{"compound": "(101) Ta5Rh4Pd surface", "space_group": "P4/mmm", "system": "thickness t = 11.2 Å", "method": "r2SCAN+SOC", "work function Φ [eV]": 4.11}
{"compound": "(0001) Sc3S2 surface", "space_group": "R-3c", "system": "thickness t = 8.8 Å", "method": "hybrid DFT (HSE06)", "work function Φ [eV]": 4.15}
{"compound": "(100) Co2Ni8Zn surface", "space_group": "C2/m", "system": "thickness t = 6.1 Å", "method": "DFT (r2SCAN)", "work function Φ [eV]": 4.41}
{"compound": "(010) La3Rh2In3 surface", "space_group": "C2/m", "system": "thickness t = 9.6 Å", "method": "hybrid DFT (HSE06)", "work function Φ [eV]": 3.41}
{"compound": "Hf3Si", "system": "film, in (111) orientation,, ~7 Å thick, outermost Hf replaced by Ti", "method": "DFT (r2SCAN)", "remark": "doubtful", "work function Φ [eV]": 4.13}
{"compound": "(001) ε-Ti2N surface", "system": "thickness t = 6.0 Å", "method": "DFT (r2SCAN)", "work function Φ [eV]": 3.07}
{"compound": "(110) V3Mo surface", "space_group": "Cmcm", "system": "thickness t = 9.8 Å", "method": "DFT (r2SCAN)", "work function Φ [eV]": 4.03}
{"compound": "MnPt5Ni6", "space_group": "Cmmm", "system": "(010) surface, 16.8 Å film", "method": "DFT (r2SCAN)", "remark": "doubtful", "work function Φ [eV]": 5.13}